First-principles data

| crystal | system | theory | remark | Arrhenius activation energy for reaction from the adsorbed state (250 °C) [eV] | log10(A / s⁻¹) for the reaction from the adsorbed state at 250 °C | log10[k(250 °C)/s⁻¹] for the adsorbed precursor state reacting | log10 of the reactive sticking probability at 250 °C |
|---|---|---|---|---|---|---|---|
| pristine Cu(111) | reaction HfCp(NMe2)3 → C11H22HfN3* + H* (by C-H scission; HfCp(NMe2)3 = (cyclopentadienyl)tris(dimethylamido)hafnium) at a full inhibitor layer of octylphosphonic acid (bound by OctPO3H2 → PC8H18O3* + ½ H2; 5.4 per nm²), A = 1.48 nm², P = 10 Pa | transition-state theory on r²SCAN+rVV10 | not checked against measurements; a surface atom is drawn up, over an unknown barrier; from a constrained structure, not a true saddle; its electronic state is in doubt; with estimated vibrations | 4.69 | 12.7 | -32.4 | -47.2 |